{"formula": "Ga4Zn4Cu4Y", "sg": "I4/mmm", "xc": "DFT (r2SCAN)", "bulk modulus [GPa]": 113}